Simulation summary

Formula, Space group, Case, Theory, Quadrupole coupling eQVzz/h of ¹¹B [MHz], Net spin on the atom (in its Voronoi cell) [electrons]
h-boron nitride, P63/mmc, "pair made of an O atom occupying a N lattice site and a B vacancy, at the measured lattice, charge 0, spin 1, about C2v symmetry, nucleus: B with 3 N at 1.44 to 1.45 Å, 3.7 Å from the atom with the most spin, mean of 2 alike, the higher in isotropic coupling's size of 2 such", r2SCAN on HSE06 geometries, 3.72, 0.008